Simulation summary

We ran r2SCAN + one-dimensional multiphonon theory with HSE06 coupling on Zr_i in diamond cubic Si in Fd-3m, #227 (total spin moment of 3 μB in the +1 charge state and 2 μB in the 0 charge state) (remark: the spin is unsure; from an extrapolated curve; other routes probably dominate; such values missed their lab check badly, and real capture can be far faster) and found that its electron capture cross section by direct multiphonon emission at 300 K for the defect in charge state +1 is 1.5e-14 cm².

When the etch step F2(g) → F (on a further Si) + F (on the site's own Si and its neighbour Ge), with the surface's Si-Ge parted (the first reaction of F2 near the Si-Si back bond of (*Ge)(*GeF)(*Si)SiF) on Si0.5Ge0.5(100)-(2×1), with one F on each dimer atom (at a site with one Si that starts bonded to F at 1.59, Si at 2.35, Ge at 2.39 and Ge at 2.47 Å, 1.22 nm² cell) is calculated with transition-state theory on HSE06-D3(BJ)//r2SCAN+rVV10 (remark: r2SCAN+rVV10 missed its lab check on barriers; another bond may react more easily; one random arrangement of the alloy; the saddle may be that of another motion), the log₁₀ of the barrier-crossing rate (s⁻¹ per free site) from the gas phase at 25 °C and 1 Torr is 3.6, the log₁₀ of the barrier-crossing rate (s⁻¹ per free site) from the gas phase at 250 °C and 1 Torr is 3.7 and the log₁₀ of the barrier-crossing rate (s⁻¹ per free site) from the gas phase at 600 °C and 1 Torr is 3.9.

We ran HSE06 on a nearest-neighbor V_O–V_O pair in bixbyite Y2O3 (minimum-energy configuration at every charge state) (remark: not checked against measurements) and found that its lowest eigenvalue of the elastic dipole tensor in charge state 0 (positive for lattice expansion) is 1.1 eV, its middle principal value of the elastic dipole tensor Pij at q = 0 (positive = expands the crystal) is 2.2 eV and its highest principal component of the elastic dipole tensor, P_max (charge state 0, positive for expansion of the host) is 2.6 eV.

We ran HSE06-D3//r2SCAN+rVV10 on Si(nPr)Cl3 adsorbed on β-Si3N4(0001) with 6.0 F and 6.0 NH per nm² (intact molecule, surface coverage 0.67 nm^-2) (remark: not checked against measurements) and found that its E_slab+ads − E_slab − E_ads,free is -0.61 eV.

We ran LDA on W-substituted SrTiO3 perovskite (1 W replacing Ti, 1 Sr vacancy, 8-f.u. cell) (lowest arrangement found, stress-free, space group R3, pseudocubic axes a ≤ b ≤ c) (remark: not checked against measurements; the cell is polar, so this may be a frozen ferroelectric's response; omits the quantum motion that keeps real SrTiO3 non-polar; includes local shifts around the defects) and found that its ionic polarisation (point-charge model, formal valences) is 11.4 μC/cm².

When the fragmentation of adsorbed CCHCHCHCC into CHCHCHC and C2 adspecies on Al-terminated RuAl(100) is calculated with harmonic transition-state theory on optB88-vdW//rev-vdW-DF2 (remark: the same calculation in rev-vdW-DF2 missed its lab check on barriers), the log10 of the forward rate coefficient in s⁻¹ at 200 °C is 5.9, the log10 of the forward rate coefficient in s⁻¹ at 300 °C is 7.3, the log10 of the forward rate coefficient in s⁻¹ at 400 °C is 8.3 and the log10 of the reverse rate constant in s⁻¹ at 300 °C, per site at unit coverages is 9.9.

We ran DD-r2SCAN on a nearest-neighbor Li_Zn–N_O pair in indium gallium zinc oxide InGaZnO4 in P2/m, #10 (cation-ordered cell, minimum-energy defect configuration for every charge state) (remark: the pair may not be bound; not checked against measurements) and found that its (2-/-) double acceptor level above the valence band is 3.62 eV, its pressure coefficient of the (-1/-2) charge transition level with respect to the valence band edge is -8 meV/GPa and its pressure coefficient of EC − ε(-1/-2) is 31 meV/GPa.

When Hf_Mg in tetragonal MgF2 is calculated with DD-RSH-CAM, the PL FWHM (300 K, hole capture, initial charge +1) is 0.87 eV.

We ran TASK on beta-MgPd3 in Pm-3m (remark: not checked against measurements) and found that its spin-summed Fermi surface area is 33.8 Å⁻², its ⟨vF⟩ is 6.90 ×10⁵ m/s and its g(EF), electronic density of states per atom at the Fermi level is 0.769 states/(eV atom).

When the reaction SiI4* → SiI3* + I* on Si-terminated TiSi(210) (axes b < c < a) is calculated with harmonic transition-state theory on optB88-vdW//rev-vdW-DF2 (remark: the same calculation in rev-vdW-DF2 missed its lab check on barriers; it probably has a faster way to split), the base-10 logarithm of the reactive sticking coefficient at 300 °C is 0.0.

When a two-atom system of uncharged Mn and Tl in free space (most stable electronic state found) is calculated with scalar-relativistic r2SCAN, the highest occupied one-electron energy level at an internuclear separation of 0.3 Å is -2.63 eV, the highest occupied one-electron energy level at an internuclear separation of 0.35 Å is -3.91 eV, the highest occupied one-electron energy level at an internuclear separation of 0.4 Å is -4.62 eV, the highest occupied one-electron energy level at an internuclear separation of 0.45 Å is -4.84 eV, the highest occupied one-electron energy level at an internuclear separation of 0.5 Å is -5.09 eV and the highest occupied one-electron energy level at an internuclear separation of 0.6 Å is -5.22 eV.

We ran r2SCAN+rVV10 on the reaction BH2* → BH* + H* (decomposition of an adsorbed fragment; the group's H moves to a surface Si atom that is three or more bonds from its site, and its B atom bonds to a surface Si atom that is two bonds from its site) at the two atoms of one dimer (Si-BH2 and Si-H) on otherwise adsorbate-free Si(001) 2×1 surface with one C atom in the subsurface directly under the adsorption site (A = 2.36 nm² per surface cell) (remark: not checked against measurements; the surface rearranged as it relaxed) and found that its reaction energy ΔE is -0.24 eV.

We ran r2SCAN with semicore states on a Ga atom (bonded to 4 O at 1.78 to 1.90 Å) in a-InGaZnO (In:Ga:Zn = 2:2:1) (defect-free, melt-quenched sample 4) (remark: such values missed their lab check; a learned potential made the glass) and found that its C_Q(⁷¹Ga) is -27.5 MHz.

We ran r2SCAN+rVV10 on (3-aminopropyl)triethoxysilane adsorbed on TiN(111), with a full layer of NH in the places of the next N (intact molecule, surface coverage 0.68 nm^-2) (remark: an idealized termination) and found that its surface distortion energy is 0.05 eV, its energy cost of distorting the adsorbate from its free geometry to its adsorbed geometry is 0.01 eV, its interaction energy (E_int) of the distorted fragments, adsorbate and surface is -1.00 eV and its adsorption energy contribution from nonlocal vdW correlation is -0.70 eV.

When Nd-doped tetragonal (P42/nmc) HfO2 with Nd on 6.25% of cation sites and compensating vacancies on 1.56% of O sites (epitaxially strained to the (001) plane of the polar phase at -2% biaxial strain, in its own lowest-energy orientation, single Hf30Nd2O63 SQS) is calculated with r2SCAN+rVV10 (remark: not checked against measurements; the tetragonal cell is distorted, and is tetragonal only on average), the ε∞ (mean) is 4.73.

We ran r²SCAN on lead at the Σ7 (321)[-111] symmetric tilt grain boundary in fcc gold (on an Au site at a distance of 2.0 Å from the grain boundary plane, 1 solute atom per 0.95 nm² of boundary) (remark: this method missed its lab check) and found that its ΔE_seg (bulk Au substitutional reference, negative = exothermic segregation) is -0.47 eV.

We ran r2SCAN+rVV10 on antipolar orthorhombic (Pbca) ZrO2 with Ge on 3.12% of the cation sites and uncompensated vacancies on 3.12% of the O sites (stress-free, one quasi-random Zr31GeO62 cell) and found that its volume per cation site is 33.66 Å³.

We ran PBE0-D3(BJ)//ωB97X-D3(BJ) on the gas-phase dissociation SiMe3(vinyl) → SiMe2(vinyl) + CH3 (remark: not checked against measurements) and found that its D_0 is 3.69 eV.

When Hg_Ga in beta-Ga2O3 in C2/m, #12 (minimum-energy configuration at every charge state) is calculated with r²SCAN (remark: not checked against measurements), the (0/+) donor level above the valence band is 0.52 eV, the pressure coefficient of the (+1/0) charge transition level with respect to the valence band edge is 11 meV/GPa and the pressure coefficient of EC − ε(+1/0) is 34 meV/GPa.

When an Al atom inserted into amorphous CaMgSi2O6 (q = +3 e, averaged over the simulation cells) is calculated with r2SCAN+rVV10 on r2SCAN geometries (remark: not checked against measurements; a learned potential made the glass; a lower path may be missing), the ΔE‡ for 10 Å migration from the lowest-energy site is 3.98 eV.

When a single cobalt adatom on Mo(110) whose surface layer is a quarter W is calculated with r2SCAN+rVV10 (remark: this method missed its lab check on metal adatoms; functionals disagree on its spin; the added element's arrangement is assumed), the E_ads (vs. isolated atom, negative = bound) is -4.349 eV.

We ran PBE0-D3(BJ)//ωB97X-D3(BJ) on the electron-impact fragmentation of HOBr gas into the cation OH⁺ and the atomic anion Br⁻ (remark: not checked against measurements) and found that its 0 K thermochemical limit for the reaction is 11.74 eV.

When the aqueous cleavage of the Si-Si bond of SiH-Si under the dimer of a nine-atom cage cut from Si(100) and capped with H (a cluster model of silicon) by F⁻ (reactants plus 3 explicit H2O, etchant conc. 1 M, direct non-adduct route) is calculated with ωB97M-V/C-PCM//B3LYP-D4 (remark: this method missed its lab check), the Gibbs free energy of the reactant complex relative to the separated reactants at 25 °C is 39.4 kJ mol⁻¹, the free energy ΔG at 25 °C of the first activated complex, in which Si-F forms as Si-Si breaks, taking the separated reactants as zero is 93.7 kJ mol⁻¹, the intermediate free energy referenced to the free reactants (bond broken, entering group bonded to the centre, 25 °C) is 77.4 kJ mol⁻¹, the ΔG of TS2 vs. separated reactants (H transfer, 25 °C) is 117.2 kJ mol⁻¹ and the product-complex free energy at 25 °C, referenced to the free reactants is -24.9 kJ mol⁻¹.

We ran ωB97X-D3(BJ) on gaseous NiF(dmap)⁻ (doublet, anion of: (1-dimethylamino-2-propoxo)fluoronickel) and found that its energy of zero-point vibrations is 4.705 eV.